First-principles data

amorphous Si3N4 with 4.3 NH2 and 4.3 NH per nm², surface N atom (bonded to N and 2 Si; 4.0 Å below the adsorbate-free surface's top heavy atom) beside reacted XeF2 (split into Xe (with no bond to the surface) and 2 × F (on Si)), coverage 0.86 per nm² / PBEsol ΔSCF on r2SCAN+rVV10 geometries (remark: its lab check passed, but had no case like this; one small patch, and a learned potential made the glass; the surface is metastable, as it has a lower form; other products may be lower) / binding energy Eb of the nitrogen 1s level with respect to the vacuum level of the surface without adsorbates (calibrated to one measured line): 402.28 eV / EB(N 1s) − EB(substrate N 1s): 1.12 eV